Calculated properties

Crystal, Space group, System, Theory, Remark, Result
clean (-111) face of ZrO2 in the monoclinic phase, -, "Ta atom (in C12H29N3Ta; bonded to 3 N, and to O of the surface) of reacted Ta(NtBu)(NEt2)3 (split into C12H29N3Ta (on O and Zr) and C4H10N (on Zr)), surface coverage 0.56 nm⁻²", r2SCAN on r2SCAN+rVV10 geometries, other products may be lower, atoms-in-molecules (AIM) charge on Ta in the ground state 2.49 e; atoms-in-molecules (AIM) charge on Ta with the core vacancy present and its charge counted 2.25 e; core-hole-induced increase in the adsorbate's Bader electron count (overestimates CT) 0.33
"6-atom Ir cluster on CH3-terminated Si(111), with one CH3 per top-layer Si atom", -, "lowest-energy structure found, unreacted with the surface", r2SCAN+rVV10, "this method missed its lab check; may include a change of the surface itself; an atom lies within the surface; includes the cost of raising sunken adatoms to the surface; a larger cell may hold a lower, longer shape; rests on an intact structure that is metastable against reacting with the surface", binding energy per atom relative to isolated adatoms (positive = bound) -1.48 eV
2-atom antimony cluster adsorbed on the α-cristobalite SiO2(101) surface bearing 2.4 trimethylsiloxy and 2.4 OH groups per nm², -, "lowest-energy structure found, unreacted with the surface", PBEsol, the same calculation in r2SCAN+rVV10 missed its lab check; may include a change of the surface itself; an atom lies within the surface, E_b = (E_slab + n E_atom − E_cluster/slab)/n 1.79 eV
amorphous indium gallium zinc oxide with an atomic ratio of In:Ga:Zn = 4:1:1, -, "In atom (bonded to 6 O; 3.00 Å from the defect) at an O vacancy holding two H (charge 0; as two H on metals; the missing O was bonded to 3 In; nearest metals In at 2.1 Å, In at 2.2 Å, In at 2.2 Å, In at 3.0 Å and In at 3.4 Å)", LAK on r2SCAN geometries, "such values missed their lab check, which had only other elements; a learned potential made the glass; the sign means little, as η is near 1", ¹¹⁵In quadrupolar coupling constant C_Q 202 MHz
H2O* + Cl* → HCl* + OH* on NiSi(010) (axes b < a < c) with mixed Ni/Si termination, -, -, harmonic transition-state theory on optB88-vdW//rev-vdW-DF2, the same calculation in rev-vdW-DF2 missed its lab check on barriers, "log10 of the site-normalized forward rate constant in s⁻¹ at unit coverages, 200 °C 9.8; log10 of the site-normalized forward rate constant in s⁻¹ at unit coverages, 300 °C 10.3; log10 of the site-normalized forward rate constant in s⁻¹ at unit coverages, 400 °C 10.7; log10(k_rev/s⁻¹) at 300 °C, per site at unit coverages 12.0"
the reaction Sc(MeCp)* → Sc(cyclo[C(CH2)CHCHCHCH])* + H* on Sc/Si-terminated ScSi(010) (axes c < a < b), -, -, RPBE//rev-vdW-DF2, "the barrier may be too low, as DFT didn't follow the whole path", reaction barrier measured from the adsorbed reactant 0.65 eV
a-InGaZnO4 (cooling rate 3 K/ps), -, "O atom (bonded to 1 In and 2 Ga; 3.65 Å from the defect) at an O vacancy (charge +2; the missing O was bonded to 2 Ga and 2 Zn; nearest metals Ga at 2.1 Å, Zn at 2.2 Å, Zn at 2.3 Å, Ga at 2.4 Å and In at 3.4 Å)", LAK on r2SCAN geometries, such values missed their lab check; a learned potential made the glass, ¹⁷O C_Q 5.00 MHz
gas-phase addition reaction of CrO2Cl2 with SiH2Cl2 giving CrO(SiH2ClO)Cl3, -, -, transition-state theory with Eckart tunneling on ωB97M-V//ωB97X-D3(BJ), "not checked against measurements; part of the path wasn't followed, so the barrier may be higher; may be far slower at low pressure", log10 of the reaction efficiency k/k_coll at 100 °C in the high-pressure limit -23.7; log10 of the reaction efficiency k/k_coll at 200 °C in the high-pressure limit -19.8; log10 of the reaction efficiency k/k_coll at 300 °C in the high-pressure limit -17.3; log10 of the reaction efficiency k/k_coll at 400 °C in the high-pressure limit -15.6
amorphous Ga-Zn oxide (Ga:Zn = 1:1), -, "O atom (bonded to 1 Ga and 2 Zn; 2.68 Å from the defect) at interstitial H (charge -1; as H on metal; nearest metals Zn at 1.7 Å, Zn at 1.8 Å, Ga at 3.0 Å, Ga at 3.1 Å and Ga at 3.1 Å)", r²SCAN, "not checked against measurements; a learned potential made the glass; usually not the lowest form at this charge; without the cell's charged background, about 0.2 eV higher per unit of positive charge; with the core hole its sign may differ", "initial-state chemical shift of the O 1s binding energy from its mean in the defect-free film -0.71 eV; initial-state contribution to the O 1s binding energy shift, referenced to the same atom with no defect present -0.37 eV"
clean (-111) face of HfO2 in the monoclinic phase, -, "surface O atom (bonded to 2 Hf, and to Mg of the adsorbate; level with the adsorbate-free surface's top heavy atom) beside intact adsorbed MgCp2, surface coverage 0.76 nm⁻²", PBEsol ΔSCF on r2SCAN+rVV10 geometries, "its lab check passed, but had no case like this; partly dissociated, with a bond stretched by over 18%", "E_B(O 1s) (adsorbate-free surface E_vac = 0, calibrated to one experimental line) 535.09 eV; O 1s binding energy shift relative to the substrate peak -0.56 eV"
Cu substituting for Ti at the Σ13 (510)[001] symmetric tilt grain boundary in rock-salt TiN, -, "Ti substitutional site, 3.3 Å off the boundary plane, 1 solute/0.91 nm²", r²SCAN, not checked against measurements, "solute segregation energy, referenced to a substitutional site in bulk TiN (negative values favour segregation) -0.42 eV"
ZnF2(110) with one added ZnF2 unit, -, "ligand transfer F* + AlCl(CH3)2 → Cl* + AlF(CH3)2, which hands Cl to the added Zn atom (originally bonded to 5 F), 1.65 nm² cell", r2SCAN+rVV10, this method missed its lab check on barriers; a higher saddle may lie on the way, "forward activation barrier starting from the adsorbed reactant 0.42 eV; transition state energy with respect to the separated reactants -2.03 eV; activation energy of the reverse reaction, measured from the adsorbed products 0.40 eV"
a-SiC:H with 42 at.% H (modeled as Si40C44H60), -, "reaction Si-C + HCl → Si-Cl + H-C of one molecule with one Si-C bond, at one 1.9 Å bond picked for a low transition state, with the attacked Si bonded to 4 C, and the leaving C to 4 Si at angles of 84°, 104° and 136° to the bond, with the molecule beside it, before it reacts", r2SCAN+rVV10, the glass is a bond-switching model, internuclear distance r between the attacked silicon and the leaving carbon 1.90 Å; internuclear distance r between the attacked silicon and the chlorine of the attacking molecule 3.63 Å; distance of the transferred hydrogen atom from the molecule's chlorine atom 1.36 Å; r(leaving C···transferred H) 3.17 Å
"indium gallium oxide (amorphous, 1 In per 1 Ga)", -, "Ga atom (bonded to 5 O; to 4 O without the defect; 3.66 Å from the defect) at an O vacancy (charge +2; the missing O was bonded to 1 In and 2 Ga; nearest metals In at 2.4 Å, Ga at 2.9 Å, In at 3.3 Å, Ga at 3.4 Å and Ga at 3.5 Å)", HSE06 on r2SCAN geometries, such values missed their lab check; a learned potential made the glass; includes a lasting rearrangement of the glass, nuclear quadrupole coupling constant C_Q of ⁷¹Ga 13.5 MHz
amorphous indium gallium zinc oxide with an atomic ratio of In:Ga:Zn = 1:3:6, -, "Zn atom (bonded to 4 O; 3.69 Å from the defect) at interstitial H (charge -1; as a hydroxyl; nearest metals Zn at 2.6 Å, Zn at 2.7 Å, Zn at 2.9 Å, Ga at 3.0 Å and In at 3.2 Å)", LAK on r2SCAN geometries, "such values missed their lab check; a learned potential made the glass; it may ionize in a larger cell; metals trap two of the electrons, and in HSE06 such forms are almost never as stable as charge +1", C_Q(⁶⁷Zn) 16.4 MHz
TaB2, P6/mmm, Zr on Ta's site, r²SCAN, -, Zr Bader charge 1.64 e; local magnetic moment on Zr 0 μB; relaxation volume ΔV_rel 2.9 Å³; minimum Zr-B distance 2.45 Å; minimum Zr-Ta distance 3.10 Å
2H-MoSe2, P63/mmc, Cu on Mo's site, HSE06, this method missed its lab check, highest stable charge state 0.00 e; lowest stable charge state -2 e
Si-Si bond cleavage in Si(NH2)3-SiH3 by HF2⁻ in aqueous solution (Si-rich SiN_x cluster model), -, "extra explicit waters: 3, etchant: 1 M, mechanism: associative", ωB97M-V/SMD//B3LYP-D4, "this method missed its lab check; probably overstates the barrier, as another protonated group would leave first; a lower path may exist", "largest free energy barrier at 25 °C measured from the reactants or any preceding minimum 62.1 kJ/mol; log10 of the per-bond transition state theory rate in s⁻¹ at 25 °C in 1 M etchant 1.9; log10 of the bimolecular Eyring rate constant per bond (L mol⁻¹ s⁻¹, 25 °C, dilute limit) 5.9"
reaction Rh(EtCp)(cod)* + O* → Rh(cyclo[C(CHCH3)CHCHCHCH])(cod)* + OH* on Rh(211) precovered with 7.9 O per nm², -, "1.78 nm² cell, cod: 1,5-cyclooctadiene", RPBE//rev-vdW-DF2, "the layer rearranges into a higher form than its reference, and a lower one may exist; it binds differently on the clean surface; the clean surface's cell may differ in width", "transition-state destabilisation relative to the clean surface, both energies referenced to the gas (positive = less stable) 1.72 eV"
β-ZrF4 (100) facet, -, "reaction Zr* + 4 F* + H2O(g) → Zr vacancy + ZrF3(OH)(g) + HF(g) at a top Zr atom (originally bonded to 6 F), periodic surface cell, 1.54 nm² in area", HSE06-D3(BJ)//r2SCAN+rVV10, r2SCAN+rVV10 missed its lab check on which materials etch, "overall reaction energy, normalised to the number of atoms removed 3.58 eV"
F/AlN(0001) at θ = 0.75 F per surface Al, -, "surface F atom (bonded to Al; 0.1 Å below the adsorbate-free surface's top heavy atom; F-Al 1.66 Å; one of 4 alike) beside intact adsorbed aniline, surface coverage 1.00 nm⁻²", r2SCAN ΔSCF on r2SCAN+rVV10 geometries, "its lab check passed, but had no case like this; the slab has an unscreened polarization field; the slab's own field lowers the top's lines by roughly 0.55 eV against the substrate's; a bond of the surface opens", "E_B(F 1s) (adsorbate-free surface E_vac = 0, calibrated to one experimental line) 690.33 eV"
gas-phase reaction In(SiH3)Cl2 → InCl2 + SiH3, -, -, a collision-limit estimate on ωB97M-V//PBE0-D3(BJ), not checked against measurements, log10 of an upper bound on the high-pressure rate constant in s⁻¹ at 200 °C -11.1; log10 of an upper bound on the high-pressure rate constant in s⁻¹ at 300 °C -6.0; log10 of an upper bound on the high-pressure rate constant in s⁻¹ at 400 °C -2.4
gas-phase reaction MoOF4 + Si(OCH3)(OSiH3)3 → MoO(CH3O)F3 + SiF(OSiH3)3, -, second reactant: a molecular model of a methoxy group; surface modeled: silica, ωB97M-V//ωB97X-D3(BJ), not checked against measurements, "ΔG_rxn (400 °C, 1 bar) -38.9 kJ/mol"
amorphous indium gallium zinc oxide with an atomic ratio of In:Ga:Zn = 10:1:1, -, "O atom (neighbours In at 2.04 Å (which has 5 O), In at 2.11 Å (5 O), In at 2.14 Å (5 O); 2.62 Å from the defect) at an O vacancy (charge +2; the missing O was bonded to 4 In; nearest metals In at 2.1 Å, In at 2.4 Å, In at 2.4 Å, In at 2.7 Å and In at 3.6 Å), spectrum broadened by 1 eV, photon energies calibrated using the experimental ZnO peak", LAK with a full core hole on r2SCAN geometries, such values missed their lab check; a learned potential made the glass, "E_onset (O K-edge, σ = 0.25 Mb) 531.01 eV; O K-edge absorption centroid position in the 528–548 eV window 538.25 eV; oxygen K-edge absorption peak energy (1st of 4 peaks) 533.9 eV; O K-edge absorption peak energy (2nd of 4 peaks) 536.3 eV; energy position of peak 3 of 4 in the O K-edge absorption spectrum 539.3 eV; O K-edge NEXAFS peak position (4th of 4) 543.1 eV"
Mg_B-doped cubic BN (F-43m) at 3.12% B-site occupancy (2.7×10^21 cm^-3), -, "periodically repeated neutral dopants, lattice constants fixed at the undoped r2SCAN values, no SOC", HSE06 on r2SCAN geometries, not checked against measurements; its carriers are neither clearly free nor bound; the valence band edge is ill-defined, doping-induced shift of the lowest level of the split valence band edge (minority spin) -0.636 eV; minority-spin spectral weight of the lowest VBM sublevel 33 %; doping-induced shift of the second-lowest level of the split valence band edge (minority spin) 0.518 eV; host VBM character of the second-lowest VBM-derived minority-spin level 64 %
interstitial N at the coincidence interface of tetragonal MoSi2(110) with N-terminated WC-type TaN(0001), -, "one solute per 0.71 nm² of interface, lattice-matched at 4:9 surface cells with a 0.1° twist, mismatch strain of 2.8% and 2.5% taken up by TaN", RPBE, "the same calculation in r2SCAN missed its lab check; an idealized interface, with no sites tried inside the TaN; the fracture surfaces are metastable", "Rice-Wang embrittlement energy per solute atom, signed negative for embrittlers and positive for cohesion enhancers, solute ending up on the MoSi2 fracture surface -1.48 eV"
hydrogen-terminated germanium (100) in the 2×1 reconstruction (one H at each end of every dimer), -, "recoil ejection of GeH from the surface, outward momentum normal to the surface imparted to the entire GeH moiety, attached via 3 Ge–Ge bonds with its Ge lying 1.45 Å beneath the topmost atom, 1.28 nm² simulation cell, 0 K", r²SCAN, this method missed its lab check on differences between elements' cohesive energies, unrelaxed removal energy of neutral GeH (all atoms fixed) 5.84 eV
amorphous SiO2 with an orthorhombic Hf0.5Zr0.5O2(100) overlayer, -, added F atom (bonded to 1 Hf at 1.92 Å; 0.7 Å into the amorphous SiO2 from the interface) at an O vacancy with added 2 F (charge 0; at the interface) in a stack, PBEsol ΔSCF on HSE06 geometries, atoms' shifts narrowly missed their lab check; one small model of the interface; the alloy is an ordered stand-in, "core-level F 1s binding energy (from the valence band maximum of orthorhombic Hf0.5Zr0.5O2, calibrated to one measured line) 681.61 eV"
interstitially incorporated La in amorphous Ni60Nb40, -, "starting positions at the largest voids, after relaxation, mean over sites", RPBE on r2SCAN geometries, not checked against measurements; a learned potential made the glass; other atoms move most in some hops, "E_sol at the saddle point of the easiest hop, referenced to bulk La 3.39 eV"
regular Ge-Ge bond with added 2 H near the interface of nitrided GeO2 on Ge(001), -, "z = 1.1 Å into Ge, with z = 0 at interface 2", HISS, one site in one model; not checked against measurements, "E_bind(2 H) referenced to free atoms, positive for binding, q = 0 for both initial and final states 3.93 eV; energy gained on binding 2 isolated hydrogen atoms, Fermi level at mid-gap of Ge 3.93 eV; binding energy relative to 2 atomic H (positive if bound), E_F = E_VBM + E_g of Ge 3.93 eV"
ZrPbO3, Pbam, "bromine substitutional on oxygen (BrO), site 4f, 2 × Zr at ⟨d⟩ = 2.05 Å, elemental phases as atomic reservoirs", r2SCAN with HSE06 band edges, a lower state may be missing; not converged with the cell's size; not checked against measurements, defect formation enthalpy with the Fermi energy at midgap 3.32 eV; preferred defect charge q with the electron chemical potential at mid-gap 1 e
amorphous indium gallium zinc oxide with an atomic ratio of In:Ga:Zn = 3:1:1, -, "O atom (bonded to 4 In; 3.14 Å from the defect) at an O vacancy (charge 0; the missing O was bonded to 1 In and 2 Ga; nearest metals In at 1.5 Å, Ga at 1.6 Å, Ga at 2.4 Å, Zn at 2.7 Å and In at 3.4 Å)", LAK on r2SCAN geometries, such values missed their lab check; a learned potential made the glass, ¹⁷O C_Q 1.31 MHz